Simulation summary

Calculations on a Ti atom (bonded to 4 O at 1.75 to 2.37 Å and 3 N at 2.13 to 2.39 Å; bonded to the added N; 0.9 Å outside the electrode's outer plane) at interstitial N (in the electrode's outer plane) in a stack of m-phase HfO2(010) film between TiN(001) contacts with 7.5 added oxygen atoms per square nanometer with PBEsol ΔSCF on r²SCAN geometries (remark: atoms' shifts narrowly missed their lab check; one small model of the interface; includes a wider rearrangement of the stack) yield a Ti 2p core-level shift relative to the same atom in the defect-free structure of -0.08 eV, a Ti 2p ΔBE, initial-state part (with defect minus without, same atom) of -0.36 eV and a final-state component of the Ti 2p CLS vs. the same atom in the defect-free cell of 0.28 eV.